Computed values

Task: estimate the B2GP-PLYP-D3(BJ)//ωB97X-D3(BJ) result for dissociative electron ionisation of an isolated TaOCl molecule giving neutral TaCl, O⁺ and 2 outgoing electrons (remark: not checked against measurements; a ground state's spin is unsure; lacks the spin-orbit correction; spin-contaminated).
Answer: thermochemical onset at 0 K 22.06 eV